crystal; space group; system; functional; remark; result
GeNiPdSi; Pm; -; RPBE; -; near-Fermi-level density of states (DOS, window half-width ≈ 0.4 eV) 0.290 states/eV per atom
SrCu2Sb2; P4/nmm; (100) surface, 6.8 Å film; r2SCAN; -; near-Fermi-level density of states (DOS, window half-width ≈ 0.2 eV) 0.439 states/eV per atom
GaAlS3; P-1; neutral Ga vacancy, 30-atom cell, from the pure elements; PBE+D4; doubtful: it includes the strain energy of another functional's geometry; defect formation enthalpy ΔH_f 4.07 eV
Al3NiPt; P3m1; (11-20) facet, slab thickness = 6.2 Å; r2SCAN+rVV10; -; specific surface energy 1.88 J/m^2